Computed values

GaZn$_2$CuY$_4$ in R$\bar{3}$m, #166 by r2SCAN+SOC (remark: doubtful: it includes the strain energy of another functional's geometry) → formation energy -0.43 eV/atom
GeC$_7$ in Cm, #8 by AM05 (remark: doubtful: it includes the strain energy of another functional's geometry) → formation energy 0.68 eV/atom
Cu2HgGeTe2S2 in Fmm2 by optB88-vdW → formation energy -0.20 eV/atom
Ru4AuAl5 in P4/mmm by rev-vdW-DF2 (remark: doubtful: it includes the strain energy of another functional's geometry) → formation energy -0.62 eV/atom
AlCoLa in C2/m, #12 by r2SCAN-L (remark: doubtful: it includes the strain energy of another functional's geometry) → formation energy -0.39 eV/atom
K5AuI4 in I4/mmm by r2SCAN+D3(BJ)-ATM+SOC (remark: doubtful: it includes the strain energy of another functional's geometry) → formation energy -1.52 eV/atom
NbRh5 in Cmmm by DFT (PBEsol) → formation energy -0.35 eV/atom
Cd$_2$Mg$_2$Se$_3$Te in R3m, #160 by HSE06 hybrid DFT → formation energy -1.01 eV/atom
ZnPt$_5$Co$_4$ in P4/mmm, #123 by DFT (PBEsol) → formation energy -0.15 eV/atom
GaRh$_2$La$_2$ in Cmce, #64 by DFT (PBEsol) → formation energy -0.76 eV/atom
Sn$_2$Si$_3$GeSe$_{12}$ in P1, #1 by r2SCAN meta-GGA → formation energy -0.40 eV/atom
Sn$_2$Ge$_3$Te$_5$ in Cm, #8 by HSE06 hybrid DFT (remark: doubtful: it includes the strain energy of another functional's geometry) → formation energy -0.12 eV/atom
Ga$_2$Cu$_4$Au$_5$ in C2/m, #12 by PET-OMat-S (machine-learned potential) → formation energy -0.09 eV/atom
Pt$_2$ZrMg$_3$ in Pmc2$_1$, #26 by TM (remark: doubtful: it includes the strain energy of another functional's geometry) → formation energy -0.60 eV/atom
La3RhSe2 in I4/mmm by HSE06 hybrid DFT (remark: doubtful: it includes the strain energy of another functional's geometry) → formation energy -1.73 eV/atom
B4Te3SeS4 in P1 by r2SCAN meta-GGA (remark: doubtful: it includes the strain energy of another functional's geometry) → formation energy -0.17 eV/atom
Hf3CuC in Cmcm by HSE06 hybrid DFT (remark: doubtful: it includes the strain energy of another functional's geometry) → formation energy -0.53 eV/atom
Pd$_2$NiPt$_3$Ca$_3$Ge$_6$ in F222, #22 by r2SCAN meta-GGA → formation energy -0.74 eV/atom
Cu$_4$SiGe in Imma, #74 by HSE06 hybrid DFT (remark: doubtful: it includes the strain energy of another functional's geometry) → formation energy 0.08 eV/atom
BiPtLa in P6$_3$mc, #186 by r2SCAN meta-GGA → formation energy -1.09 eV/atom
Al$_3$Ga$_2$PAs$_4$ in R3m, #160 by HSE06 hybrid DFT → formation energy -0.57 eV/atom
PtZr$_2$Ge$_2$ in C2/m, #12 by HSE06 hybrid DFT → formation energy -1.02 eV/atom
AuLuSi in P$\bar{6}$m2, #187 by HSE06 hybrid DFT (remark: doubtful: it includes the strain energy of another functional's geometry) → formation energy -0.82 eV/atom
MgZr2Mo in P4/mmm by PET-MAD-S 1.6 (machine-learned potential) → formation energy -0.03 eV/atom
GaAl$_3$In$_4$S$_6$Se$_2$, 2D form by DFT (PBEsol) → formation energy -0.64 eV/atom
Hg$_4$CdSeTe$_4$ in Imm2, #44 by r2SCAN meta-GGA → formation energy -0.28 eV/atom
YScCu2Ga2 in P-3m1 by r2SCAN+D3(BJ)-ATM (remark: doubtful: it includes the strain energy of another functional's geometry) → formation energy -0.60 eV/atom
B1 CdO by r2SCAN+D3(BJ) → formation energy -1.29 eV/atom; vs experiment: formation enthalpy -60.86 kcal/mol (cubic, 298 K)
AlZnAu$_2$Mg in P3m1, #156 by PET-OMat-S (machine-learned potential) → formation energy -0.42 eV/atom
AlPd$_6$Ti$_5$ in Immm, #71 by DFT (PBEsol) → formation energy -0.62 eV/atom
TiCr5Si2 in P-4m2 by RPA@r2SCAN → formation energy -0.32 eV/atom
CuNiLaCa in Amm2, #38 by vdW-DF-cx (remark: doubtful: it includes the strain energy of another functional's geometry) → formation energy -0.14 eV/atom